Task: estimate the HSE06 result for the (10-11) surface of 9R-BaMnO3 in R-3m (ending in BaO over Ba, from the bulk band edges).
Answer: ionisation energy 4.71 eV

Task: estimate the HSE06 result for the delafossite ScAgO₂(01-15) surface (terminated by half a layer of Ag over O, from the bulk band edges).
Answer: ionisation energy 5.57 eV

Task: estimate the r2SCAN result for the BaSeF₆(10-10) surface in R-3m (terminated by F over 2 F and BaSe, from the bulk band edges).
Answer: ionisation energy 6.78 eV

Task: estimate the HSE06 result for the Te₂SO₇(110) surface in Pmn2₁ (terminated by 2 O over O, from the bulk band edges).
Answer: ionisation energy 8.30 eV

Task: estimate the r2SCAN result for the (10-12) surface of MoN2 in P-6m2 (ending in N over MoN, from the bulk band edges).
Answer: ionisation energy 5.26 eV

Task: estimate the r2SCAN+rVV10 result for the GdNO₅H₂(100) surface in P2₁ (terminated by 2 O over H, from the bulk band edges).
Answer: ionisation energy 7.65 eV

Task: estimate the r2SCAN+rVV10 result for the (11-1) face of thallium(III) selenide (Tl₂Se₃) in C2/c (terminated by Tl over Tl and Se, from the bulk band edges).
Answer: ionisation energy 4.39 eV

Q: What does HSE06 give for the GaInAg₂Te₂Se₂(11-1) surface in C2 (terminated by Ag over Se, from the bulk band edges)?
A: The ionisation energy is 5.62 eV.

Task: estimate the HSE06 result for the (010) surface of Ba2In2O5 in Pmm2 (ending in half a plane of InO2 over Ba, from the bulk band edges).
Answer: ionisation energy 5.92 eV

Task: estimate the HSE06 result for the (10-4) surface of Ca2B2O5 in P21/c (ending in O over 2 O, from the bulk band edges).
Answer: ionisation energy 7.02 eV

Q: What does HSE06 give for the C₂₆H₃₆Cd₂N₂S₆(001) surface in P-1 (terminated by S (out of CS) over H, CdH₂ (out of CdCH₆), C, 2 C, C, HS, 2 C, 2 C, HS, H, C, 2 C, C, CdCH₆, H, CS and CNH₂, from the bulk band edges)?
A: The ionisation energy is 5.47 eV.

Task: estimate the r2SCAN+rVV10 result for the (10-14) surface of As2Te2S in R-3m (ending in As over Te, from the bulk band edges).
Answer: ionisation energy 5.07 eV

Q: What does r2SCAN+rVV10 give for the IrSbSe₄(100) surface in C2/m (terminated by Se over Se and IrSb, from the bulk band edges)?
A: The ionisation energy is 5.49 eV.

Q: What does r2SCAN+rVV10 give for the HfSr₂S₄(021) surface in Pbam (terminated by half a layer of S over half a layer of S and Sr, from the bulk band edges)?
A: The ionisation energy is 5.33 eV.

Task: estimate the HSE06 result for the Al₄CdAs₄S(11-20) surface in R3m (terminated by Al4CdAs4S over Al4CdAs4S, from the bulk band edges).
Answer: ionisation energy 5.77 eV

Q: What does r2SCAN give for the alpha-NaFeO2-type HfSrN₂(10-14) surface in R-3m (terminated by N over SrHf, from the bulk band edges)?
A: The ionisation energy is 2.92 eV.